Calculated properties

formula	space group	case	theory	remark	result
HF adsorbed at 1.0 nm⁻² on fluorinated bixbyite Y$_2$O$_3$(111) bearing 3.1 bridge-bonded F per nm²	-	reaction HF(g) → HF(surface, split or whole), 1.94 nm² surface cell	rev-vdW-DF2//r²SCAN+rVV10	not checked against measurements	average reaction energy from zero to this coverage -2.22 eV; mean ΔE$_{rxn}$ from 0.5 nm⁻² up to this coverage -2.30 eV
amorphous In-Ga-Zn oxide (In:Ga:Zn = 2:3:1)	-	O atom (bonded to 3 Ga and 1 Zn; to 3 Ga without the defect; 2.72 Å from the defect) at an O vacancy (charge +2; the missing O was bonded to 1 In, 1 Ga and 1 Zn; nearest metals Zn at 2.3 Å, In at 2.4 Å, Ga at 2.6 Å, In at 3.0 Å and In at 3.2 Å)	HSE06 on r²SCAN geometries	such values missed their lab check; a learned potential made the glass; includes a lasting rearrangement of the glass; the sign means little, as η is near 1	¹⁷O NMR quadrupolar coupling parameter C_Q -1.95 MHz
As dangling bond (backed by one As, one Ga and one In) with added NH$_2$ near the interface of Al$_2$O$_3$ on As-terminated In$_{0.5}$Ga$_{0.5}$As(001)	-	0.9 Å deep in In$_{0.5}$Ga$_{0.5}$As, interface 1, top As-terminated In$_{0.5}$Ga$_{0.5}$As(001)/Al$_2$O$_3$ interface	DFT-HSE06	one site in one model; the site was built around H, so may be tight; a lower structure may be missing; the passivant also bonds to other atoms; its depth differs with its charge; not checked against measurements	ΔE$_b$ (positive if bound) vs. free •NH$_2$, E$_F$ = (E$_{VBM}$ + E$_{CBM}$)/2 of In$_{0.5}$Ga$_{0.5}$As 2.72 eV; ΔE$_b$ (positive if bound) relative to a free NH$_2$ radical for E$_F$ = E$_{CBM}$(In$_{0.5}$Ga$_{0.5}$As) 2.46 eV
single Mo adatom at an A step (with a square microfacet) of Pd(111)	-	-	transition-state theory on RPBE with PBEsol's prefactor	the same calculation in r2SCAN+rVV10 missed its lab check on barriers; the adatom is metastable, as it's lower once it enters or rearranges the surface; functionals disagree on its spin; the slab's magnetism may be an artefact; the prefactor is assumed, and may be tenfold off; only a scale, as the barrier is under 3 kT	rate constant k(100 °C) per path for terrace hops 3.9e+11 s⁻¹; rate constant k(250 °C) per path for terrace hops 7.8e+11 s⁻¹; rate constant k(400 °C) per path for terrace hops 1.1e+12 s⁻¹
the reaction CH2* → CH* + H* on Si-terminated MnP-type RhSi(011) (axes b < a < c) precovered with 12.6 Si per nm²	-	1.58 nm² cell	harmonic transition-state theory on r²SCAN+rVV10//rev-vdW-DF2	the same calculation in rev-vdW-DF2 missed its lab check on clean surfaces' barriers; the search may have missed a lower arrangement of the layer	log10(k$_1$/s⁻¹), forward step, T = 200 °C -1.1; log10(k$_1$/s⁻¹), forward step, T = 300 °C 1.4; log10(k$_1$/s⁻¹), forward step, T = 400 °C 3.2; common logarithm of the rate constant of the back reaction in s⁻¹ per site, at 300 °C and unit coverages -4.1
monoclinic HfO$_2$	-	In$_\text{Hf}$–Ta$_\text{Hf}$ pair, ground-state structure at each charge state q	HSEsol	the supercell may bias an open shell's anisotropy; not checked against measurements	lowest eigenvalue of the elastic dipole tensor in charge state -1, with the Fermi level at the VBM (positive for lattice expansion) -1.2 eV; elastic dipole tensor, middle principal component, q = -1, E$_F$ at VBM, positive if the defect expands the lattice 3.2 eV; maximum eigenvalue of the elastic dipole tensor P$_{ij}$ for q = -1 and E$_F$ = E$_{VBM}$ (positive = expansive) 6.0 eV
zinc-blende GaAs	-	Ga-site vanadium, charge -1, spin 3/2, about C3v symmetry, nucleus: As with 3 Ga at 2.42 Å and 1 V at 2.50 Å, 2.5 Å from the atom with the most spin	DFT-HSE06	the isotropic part lacks core polarization; in a test radical the isotropic part was over 25% off the all-electron value	⁷⁵As isotropic hfcc -25.6 MHz; ⁷⁵As anisotropic hyperfine constant b (A∥ = a + 2b) -3.45 MHz
single Y atom adsorbed on monolayer 1T-SnS$_2$	-	-	transition-state theory on r²SCAN+rVV10	this method missed its lab check on barriers; the search for paths was incomplete; may depend on the cell and k-mesh; the prefactor is assumed, and may be tenfold off	per-path rate constant for hopping in the lowest-barrier direction at 25 °C 2.8e-05 s⁻¹; per-path rate constant for hopping in the lowest-barrier direction at 100 °C 0.11 s⁻¹; per-path rate constant for hopping in the lowest-barrier direction at 250 °C 1400 s⁻¹; per-path rate constant for hopping in the lowest-barrier direction at 400 °C 290000 s⁻¹
OH-terminated α-cristobalite SiO$_2$(101), 4.9 single SiOH/nm²	-	reaction O-H* + Mn(EtCp)2 → O-Mn(EtCp)* + EtCpH (first ligand exchange), 1.63 nm² surface cell	RPBE//r²SCAN+rVV10	r2SCAN+rVV10 missed its lab check on barriers; a higher saddle may lie on the way; a spin crossing wasn't calculated; the path ends above the lowest product, and the step's own rise may be far lower	overall activation energy, largest rise from any state to a later one, with desorption included 1.43 eV
amorphous Ga-Zn oxide (Ga:Zn = 1:5)	-	O atom (bonded to 4 Zn; 2.83 Å from the defect) at an O vacancy (charge +2; the missing O was bonded to 4 Zn; nearest metals Zn at 2.3 Å, Zn at 2.4 Å, Zn at 2.6 Å, Zn at 3.3 Å and Zn at 3.4 Å)	LAK on r²SCAN geometries	such values missed their lab check; a learned potential made the glass; the sign means little, as η is near 1	¹⁷O NMR quadrupolar coupling parameter C_Q 2.20 MHz
near-interface N_O plus F in an a-Al$_2$O$_3$/a-InGaZnO$_4$ stack	-	2.5 Å into the a-InGaZnO$_4$ from interface 1	DFT-HSE06	one site in one model; this method missed its lab check	Fermi-contact term A$_{iso}$ for N-14, atom of highest spin density, q = +3 41.9 MHz
adsorbed CH$_3$NC(CH$_3$)NCH$_2$ → adsorbed CH$_3$NC(CH$_2$)NCH$_2$ + adsorbed H on η2-CuAl(001) with Al/Cu termination, lattice axes labelled so that b < c < a	-	-	optB88-vdW//rev-vdW-DF2	not checked against measurements	reaction energy with each species adsorbed separately 0.72 eV
clean (2×2)-reconstructed InAs(111)B surface	-	reaction Ga(C2H5)3(g) → Ga(C2H5)2* + C2H5* (dissociative adsorption) at two atoms of one trimer (bare As and bare As), 1.92 nm² surface cell	r²SCAN+rVV10	other bonds change too	ZPE contribution to the overall reaction energy, from the separated reactants to the product 0.04 eV
hexagonal TaN	P$\bar{6}$m2, #187	Sn diffusing by the vacancy mechanism, N-site substitutional–vacancy pair, vacancy also on the N site	DFT-r2SCAN	not checked against measurements; a structure wasn't relaxed in its final electronic state; activation energies built on it missed their lab check	activation energy for migration within the (001) plane 4.74 eV; E$_m$ (3D), upper bound 5.87 eV; maximum saddle-point energy of the dopant-moving jumps, with the lowest dopant–vacancy pair as zero 3.77 eV
non-crystalline In-Ga oxide of metal composition In:Ga = 1:5	-	Ga atom (bonded to 4 O; 3.72 Å from the defect) at interstitial H (charge +1; as a hydroxyl; nearest metals Ga at 2.4 Å, Ga at 2.6 Å, Ga at 2.7 Å, In at 2.8 Å and In at 2.9 Å)	DFT-r2SCAN	not checked against measurements; a learned potential made the glass; without the cell's charged background, about 0.2 eV higher per unit of positive charge; with the core hole its sign may differ	Ga 1s binding energy shift without final-state effects, relative to the Ga average in the defect-free film 0.16 eV; change in the atom's initial-state Ga 1s binding energy on introducing the defect -0.09 eV
Si–Si scission by aqueous N(CH$_3$)$_4$⁺/OH⁻ in Si(SiH$_3$)$_2$F-SiH$_3$ (Si cluster model)	-	reactants plus 3 explicit H2O, preformed etchant complex conc. 1 M, associative mechanism	ωB97M-V/SMD//B3LYP-D4	this method missed its lab check	gas-phase electronic energy component of the Gibbs free energy of activation at 25 °C -46.4 kJ mol⁻¹; continuum solvation contribution to the Gibbs energy of activation at 25 °C 85.1 kJ mol⁻¹; ZPE contribution to ΔG‡ at 25 °C -10.7 kJ mol⁻¹; finite-temperature enthalpy correction to the Gibbs free energy barrier (without ZPVE) at 25 °C 1.6 kJ mol⁻¹; ΔG‡ − ΔH‡ at 25 °C (entropic term, −TΔS‡) -3.9 kJ mol⁻¹
amorphous Al2O3 with 7.2 OH per nm²	-	O atom (bonded to H and P; donating an H bond to O) of intact adsorbed BuPO3H2, coverage 0.45 per nm²	PBEsol ΔSCF on r²SCAN+rVV10 geometries	not checked against measurements; one small patch, and a learned potential made the glass; the surface is metastable, as it has a lower form	core-level O 1s binding-energy shift (relative to O bonded to H and P in gaseous BuPO3H2) -1.50 eV
cluster of 6 Fe atoms on a 1L h-BN sheet	-	no chemical reaction with the support	HSE06+D3(BJ)//r²SCAN+rVV10	the same calculation in r2SCAN+rVV10 missed its lab check; the program warned about an electronic state	ΔE(upright or heaped − flat-lying) -1.66 eV
Pt–ring bond cleavage in adsorbed Pt(cyclo[CCHCHCHCH]) on Pt(111), giving Pt* and cyclo[CCHCHCHCH]*	-	-	RPBE//rev-vdW-DF2	this method puts whole depositions too far uphill; an adsorbate's ring lies on the surface, and has nearly left its metal	reaction energy with each species adsorbed separately 0.65 eV
ruthenium acetylacetonate Ru(acac)3 on ruthenium (10$\bar{1}$5) precovered with oxygen at 5.9 atoms/nm²	-	1.69 nm² cell, acac: acetylacetonate	optB88-vdW//rev-vdW-DF2	the same calculation in rev-vdW-DF2 missed its lab check on clean surfaces; the layer rearranges into a higher form than its reference, and a lower one may exist; the search may have missed a lower arrangement of the layer	surface binding energy of the adsorbate, E$_b$ (negative if bound) -3.45 eV; change in adsorption energy relative to the clean surface (positive = weaker binding) 2.18 eV
non-crystalline In-Ga oxide of metal composition In:Ga = 1:2	-	O atom (bonded to 1 In and 2 Ga; 3.73 Å from the defect) at interstitial H (charge -1; as a hydroxyl; nearest metals Ga at 2.4 Å, Ga at 2.5 Å, Ga at 2.8 Å, In at 2.9 Å and In at 3.2 Å)	DFT-r2SCAN	such values missed their lab check; a learned potential made the glass; metals trap two of the electrons, and in HSE06 such forms are almost never as stable as charge +1; includes a lasting rearrangement of the glass	¹⁷O NMR quadrupolar coupling parameter C_Q 4.80 MHz; quadrupole asymmetry parameter η 0.73
triclinic ordered GeSe$_{0.25}$S$_{0.75}$	P$\bar{1}$, #2	point defect Rh$_\text{Ge}$, ordered alloy, 2i site coordinated by 2 S and 1 Se, average bond length 2.48 Å, elemental reservoirs	DFT-HSE06	a lower state may be missing; a hybrid suits this metal reservoir poorly; not checked against measurements	E$_{form}$ (E$_F$ at midgap) -0.09 eV; thermodynamically stable charge state at E$_F$ = E$_{VBM}$ + E$_g$/2 0.00 e; E$_f$(q = +1, E$_F$ = E$_{VBM}$) -0.47 eV; E$_f$(q = 0, E$_F$ = E$_{VBM}$) -0.09 eV; E$_f$(q = -1, E$_F$ = E$_{VBM}$) 0.73 eV; E$_f$(q = -3, E$_F$ = E$_{VBM}$) 3.24 eV
wet-etch step in which the Ge-O bond of the SiGe oxide model Ge(OH)$_3$-OSiH$_3$ is acid-hydrolyzed with aqueous H$_3$O⁺	-	plus 2 explicit H2O, etchant conc. 1 M, proceeding associatively	ωB97M-V/SMD//B3LYP-D4	this method missed its lab check; the change with temperature is unreliable; probably too high, as the hydronium must stay beside the bond	Gibbs energy of activation at 80 °C taken as the largest increase from the reactants or any preceding minimum 66.4 kJ mol⁻¹; log10(k$_{Eyring}$/s⁻¹) per bond at 80 °C with 1 mol/L etchant 3.0; Gibbs energy of activation at 160 °C taken as the largest increase from the reactants or any preceding minimum 82.0 kJ mol⁻¹; log10(k$_{Eyring}$/s⁻¹) per bond at 160 °C with 1 mol/L etchant 3.1
bare W(110)	-	C atom (bonded to 3 H and C; one of 3 alike) of intact adsorbed GaEt3, coverage 0.88 per nm²	PBEsol ΔSCF on r²SCAN+rVV10 geometries	not checked against measurements; at best metastable, as a reacted form is lower	C 1s core-level shift vs. C bonded to 3 H and C in gaseous TEGa (adsorbate-free surface work function added) -0.91 eV
reaction N$_2$* → 2 N* on Al-terminated NiAl(100)	-	-	harmonic transition-state theory on optB88-vdW//rev-vdW-DF2	the same calculation in rev-vdW-DF2 missed its lab check on barriers	log10(k$_1$/s⁻¹), forward step, T = 200 °C 4.6; log10(k$_1$/s⁻¹), forward step, T = 300 °C 6.1; log10(k$_1$/s⁻¹), forward step, T = 400 °C 7.1; common logarithm of the rate constant of the back reaction in s⁻¹ per site, at 300 °C and unit coverages -12.6; common logarithm of the reaction probability per molecule striking the surface from the gas at 300 °C -1.3
cubic MgO	Fm$\bar{3}$m, #225	F$_\text{O}$–Sc$_\text{Mg}$ pair, charge +1, spin 1/2, about C2v symmetry, nucleus: O with 6 Mg at 2.08 to 2.15 Å, 3.63 Å from the atom with the most spin, mean of 4 alike	r²SCAN on HSE06 geometries	in a test radical the isotropic part was over 25% off the all-electron value	¹⁷O isotropic hyperfine coupling constant -1.92 MHz; anisotropic part b of the ¹⁷O hyperfine interaction (A∥ = a$_{iso}$ + 2b) -0.37 MHz
the gas-phase ion-pair formation e⁻ + MoCl5(OH) → MoCl4(OH)⁺ + Cl⁻ + e⁻	-	-	CCSD(T)//ωB97X-D3(BJ)	not checked against measurements; some of this molecule's thresholds have a large triples correction	thermodynamic threshold (T = 0 K) 6.73 eV
H_i in a-In-W-Zn-O (In:W:Zn = 3:1:2)	-	155-atom model no. 3	HISS	a learned potential made the glass; not checked against measurements	charge transition level ε(+1/-1) below the CBM using the lowest-energy site of each charge state (-1 state restricted to the hydride) -0.16 eV; energy of the conduction band minimum relative to the (+1/-1) transition level, between each charge state's most favourable site 0.09 eV
zinc-blende ZnSe	F$\bar{4}$3m, #216	point defect Bi$_\text{Zn}$, under the most favourable growth conditions for the dopant, Δμ_Bi = 0 eV and Δμ_Zn = -0.99 eV relative to the elemental phases	r²SCAN with HSE06 band edges + a polaron self-interaction correction	not converged with the cell's size; not checked against measurements	E$_f$(q = 0, E$_F$ = E$_{VBM}$) 2.03 eV
c-Si	-	Au$_\text{Si}$–Ga$_\text{Si}$ pair, spin-polarized, total moment 1 μB at charge state +1 and 2 μB at charge state 0	DD-r²SCAN	the spin is unsure	E(+/0) - E$_{VBM}$ 0.18 eV; E$_{CBM}$ - E(+/0) 0.97 eV
hydroxyl-covered wurtzite-type ZnO(0001) bearing 5.6 bridge-bonded OH groups per square nanometer	-	I atom (bonded to Si) of intact adsorbed SiH2I2, surface coverage 0.92 nm⁻²	PBEsol ΔSCF on r²SCAN+rVV10 geometries	not checked against measurements; the slab has an unscreened polarization field; at best metastable, as a reacted form is lower; a bond of the surface opens	ΔBE(I 3d5/2) vs. I bonded to Si in SiH$_2$I$_2$(g) -3.31 eV
amorphous 3:2:1 indium-gallium-zinc oxide	-	nearest metal to an H on metal at an O vacancy holding one H (charge -1; with two electrons trapped on metals)	HSE06 on r²SCAN geometries	such values missed their lab check; a learned potential made the glass; most sites may ionize in a larger cell; some sites include a lasting rearrangement of the glass; most sites are probably less stable than at charge +1	average magnitude of C_Q(⁶⁷Zn) over 4 such Zn sites 17.3 MHz; ⁶⁷Zn NMR quadrupolar coupling magnitude abs(C_Q), lowest of 4 Zn sites 7.7 MHz; maximum absolute nuclear quadrupole coupling constant C_Q of zinc-67 among 4 sites where that atom is zinc 30.1 MHz; ⁶⁷Zn C_Q magnitude std. dev. (1σ, 4 Zn sites) 9.5 MHz; mean absolute ⁷¹Ga NQCC (C_Q) across 15 sites where that atom is Ga 22.3 MHz; minimum magnitude of C_Q(⁷¹Ga) over 15 such Ga sites 10.6 MHz